Task: estimate the r²SCAN molecular dynamics result for the recoil ejection of GeCl from the surface of Si0.5Ge0.5(100)-2×1:H (one per dimer atom) after H→Cl exchange at 6.5 per nm² (kick along the outward normal to the group GeCl as a whole, which has 3 Ge-Si bonds to the surface and whose Ge lies 2.09 Å below the highest atom, 1.22 nm² cell at 0 K, one trajectory after a recoil of 7.902 eV).
Answer: magnetic moment summed over the atomic spheres of the GeCl at 14.89 fs 0.00 μ_B, magnetic moment summed over the atomic spheres of the GeCl at 30.22 fs 0.00 μ_B, magnetic moment summed over the atomic spheres of the GeCl at 47.61 fs 0.00 μ_B, magnetic moment summed over the atomic spheres of the GeCl at 72.01 fs 0.00 μ_B, magnetic moment summed over the atomic spheres of the GeCl at 95.86 fs 0.03 μ_B and magnetic moment summed over the atomic spheres of the GeCl at 127.66 fs 0.00 μ_B